Crystal	System	Functional	Remark	log10 of the forward rate constant in s⁻¹ at 200 °C	log10 of the forward rate constant in s⁻¹ at 300 °C	log10 of the forward rate constant in s⁻¹ at 400 °C	log₁₀ of the reaction probability per gas-surface collision at 300 °C, without blocking by the layer
elementary step Mo((CH3)3CN)2(N(CH3)2)2(ads) → Mo((CH3)3CN)2(CH3NCH2)(N(CH3)2)(ads) + H(ads) on CO-precovered Mo(321) (5.4 CO nm⁻²)	cell cross-section 1.67 nm^2	harmonic transition-state theory on r²SCAN+rVV10//rev-vdW-DF2	the same calculation in rev-vdW-DF2 missed its lab check on clean surfaces' barriers; the barrier may be far too high, as the path may not begin at the reactant's lowest pose; may be too fast, as any rise to the separated fragments isn't counted	2.0	3.7	5.0	0.0